First-principles data

Crystal & Space group & System & Theory & Remark & Result \\
\hline
AsTeS2 & P1 & - & r²SCAN & - & ε_static (point-charge screening) 6.5 \\
Cu2ZnSnTe2Se2 & C2, monoclinic & - & HSE & - & calculated smallest direct band-gap energy Eg,dir 0.73 eV; ρ 5.74 g/cm³; energy relative to competing phases 26 meV per atom \\
Sc4GeTe3 & Cmmm & - & r²SCAN & - & B0 69 GPa \\
SrPt2Zn9 & I41/amd, tetragonal & - & r²SCAN & - & ρ 9.07 g/cm³; energy relative to competing phases 1 meV per atom; cohesion energy 2.62 eV atom⁻¹; density of states at the Fermi level 0.51 per eV per atom \\
ThOs2SiC & Cmcm, orthorhombic & - & r²SCAN & - & total magnetic moment per atom 0.00 Bohr magnetons per atom \\
Cu2In2SeS3 & C2, monoclinic & - & an optimally tuned hybrid (PBE-based) & - & tuned fraction of short-range exact exchange 26.1 %; spread Ω of the Wannier function used in the optimal tuning 3.81 Å² \\
Zr4CdC3 & P63/mmc, hexagonal & - & r²SCAN & - & V/N 15.8 Å³ per atom \\
Pd2AuH2 & I4/mmm, tetragonal & - & r²SCAN & - & total magnetic moment per atom 0.00 Bohr magnetons per atom \\
BaLa2ZnO5 & I4/mcm, tetragonal & - & HSE & without LO-TO splitting & highest phonon wavenumber at q = 0 (without LO–TO splitting) 630 cm^-1 \\
Li5TaO5 & C2/m, monoclinic & W at the Ta position & r2SCAN, against HSE06's band edges & - & defect PL peak position 2.69 eV; classical carrier capture barrier ΔEb 1.71 eV \\
fluorite-type PtAl2 (111) surface & - & - & RPBE & - & ΔE_H (RPBE) -0.08 eV; energy of adsorption of CO (GGA-RPBE) -0.46 eV; ΔE(*H) − ΔE(*CO) (GGA-RPBE) 0.38 eV \\
Cu3Au4 (001) surface & I4/mmm, tetragonal & - & r²SCAN & - & surface energy 0.86 J m-2 \\